Simulation summary

Sr<sub>2</sub>Pd<sub>6</sub>InP (No. 59)
functional: DFT-r2SCAN
Bader partial charge averaged over Sr sites: 1.42 e
Bader partial charge averaged over Pd sites: -0.51 e
Bader partial charge averaged over In sites: 0.31 e
Bader partial charge averaged over P sites: -0.11 e

Fe<sub>5</sub>Pt<sub>4</sub> (No. 139)
functional: DFT-r2SCAN
Bader partial charge averaged over Fe sites: 0.61 e
Bader partial charge averaged over Pt sites: -0.77 e

LuY<sub>3</sub>O<sub>6</sub> (No. 5)
functional: DFT-r2SCAN
Bader partial charge averaged over Lu sites: 2.18 e
Bader partial charge averaged over Y sites: 2.21 e
Bader partial charge averaged over O sites: -1.47 e

TlMo<sub>2</sub>O<sub>2</sub>Cl<sub>7</sub> (No. 59)
functional: r²SCAN+U+rVV10
Bader partial charge averaged over Tl sites: 0.81 e
Bader partial charge averaged over Mo sites: 2.26 e
Bader partial charge averaged over O sites: -0.71 e
Bader partial charge averaged over Cl sites: -0.56 e

Pd14AuTe (Amm2)
functional: DFT-r2SCAN
Bader partial charge averaged over Pd sites: -0.02 e
Bader partial charge averaged over Au sites: -0.19 e
Bader partial charge averaged over Te sites: 0.51 e

Pd<sub>3</sub>AuSb<sub>8</sub> (No. 148)
functional: DFT-r2SCAN
Bader partial charge averaged over Pd sites: -0.53 e
Bader partial charge averaged over Au sites: -0.70 e
Bader partial charge averaged over Sb sites: 0.29 e

Cu<sub>15</sub>AuAl<sub>4</sub> (No. 123)
functional: DFT-r2SCAN
Bader partial charge averaged over Cu sites: -0.39 e
Bader partial charge averaged over Au sites: -0.60 e
Bader partial charge averaged over Al sites: 1.60 e

Ba<sub>12</sub>CaAg<sub>6</sub> (No. 204)
functional: DFT-r2SCAN
Bader partial charge averaged over Ba sites: 0.84 e
Bader partial charge averaged over Ca sites: -1.39 e
Bader partial charge averaged over Ag sites: -1.36 e

Rb<sub>2</sub>NaCeBr<sub>6</sub> (No. 14)
functional: r²SCAN+U
Bader partial charge averaged over Rb sites: 0.87 e
Bader partial charge averaged over Na sites: 0.88 e
Bader partial charge averaged over Ce sites: 1.99 e
Bader partial charge averaged over Br sites: -0.77 e

YNiCu2 (R3m)
functional: DFT-r2SCAN
Bader partial charge averaged over Y sites: 1.69 e
Bader partial charge averaged over Ni sites: -0.73 e
Bader partial charge averaged over Cu sites: -0.48 e

Mg6Pd2Ga (Immm)
functional: DFT-r2SCAN
Bader partial charge averaged over Mg sites: 1.41 e
Bader partial charge averaged over Pd sites: -2.98 e
Bader partial charge averaged over Ga sites: -2.49 e

Sc4CuGaO (Cmcm)
functional: DFT-r2SCAN
Bader partial charge averaged over Sc sites: 1.47 e
Bader partial charge averaged over Cu sites: -2.16 e
Bader partial charge averaged over Ga sites: -2.19 e
Bader partial charge averaged over O sites: -1.53 e

CsBe2Br5 (C2)
functional: r²SCAN+rVV10
Bader partial charge averaged over Cs sites: 0.86 e
Bader partial charge averaged over Be sites: 1.69 e
Bader partial charge averaged over Br sites: -0.85 e

CaRh2Sb2 (P4/nmm)
functional: DFT-r2SCAN
Bader partial charge averaged over Ca sites: 1.45 e
Bader partial charge averaged over Rh sites: -0.81 e
Bader partial charge averaged over Sb sites: 0.09 e

Y4MgSn4 (Pnma)
functional: DFT-r2SCAN
Bader partial charge averaged over Y sites: 1.55 e
Bader partial charge averaged over Mg sites: 1.47 e
Bader partial charge averaged over Sn sites: -1.91 e

LaSb<sub>3</sub>Te<sub>6</sub> (No. 11)
functional: r²SCAN+rVV10
Bader partial charge averaged over La sites: 1.68 e
Bader partial charge averaged over Sb sites: 0.64 e
Bader partial charge averaged over Te sites: -0.60 e

Ca7SeBr12 (R-3)
functional: r²SCAN+rVV10
Bader partial charge averaged over Ca sites: 1.55 e
Bader partial charge averaged over Se sites: -1.48 e
Bader partial charge averaged over Br sites: -0.78 e

Fr<sub>2</sub>EuAgF<sub>6</sub> (No. 225)
functional: DFT-r2SCAN
Bader partial charge averaged over Fr sites: 0.93 e
Bader partial charge averaged over Ag sites: 0.83 e
Bader partial charge averaged over Eu sites: 2.20 e
Bader partial charge averaged over F sites: -0.82 e

Ba3P3O10Cl (Pca21)
functional: DFT-r2SCAN
Bader partial charge averaged over Ba sites: 1.69 e
Bader partial charge averaged over P sites: 3.86 e
Bader partial charge averaged over O sites: -1.59 e
Bader partial charge averaged over Cl sites: -0.81 e

RbTlGa<sub>2</sub>I<sub>4</sub> (No. 10)
functional: r²SCAN+rVV10
Bader partial charge averaged over Rb sites: 0.80 e
Bader partial charge averaged over Tl sites: 0.58 e
Bader partial charge averaged over Ga sites: 0.57 e
Bader partial charge averaged over I sites: -0.63 e

Fe3NiPd12 (P4/mmm)
functional: DFT-r2SCAN
Bader partial charge averaged over Fe sites: 0.85 e
Bader partial charge averaged over Ni sites: 0.39 e
Bader partial charge averaged over Pd sites: -0.25 e

Y<sub>2</sub>Rh<sub>3</sub>Ir<sub>2</sub>B<sub>4</sub> (No. 69)
functional: DFT-r2SCAN
Bader partial charge averaged over Y sites: 1.79 e
Bader partial charge averaged over Rh sites: -0.49 e
Bader partial charge averaged over Ir sites: -1.00 e
Bader partial charge averaged over B sites: -0.03 e

Fr<sub>2</sub>SrTa<sub>2</sub>O<sub>7</sub> (No. 139)
functional: DFT-r2SCAN
Bader partial charge averaged over Fr sites: 0.86 e
Bader partial charge averaged over Sr sites: 1.65 e
Bader partial charge averaged over Ta sites: 3.00 e
Bader partial charge averaged over O sites: -1.34 e

Ca<sub>3</sub>VCl<sub>8</sub> (No. 166)
functional: r²SCAN+U+rVV10
Bader partial charge averaged over Ca sites: 1.59 e
Bader partial charge averaged over V sites: 1.45 e
Bader partial charge averaged over Cl sites: -0.78 e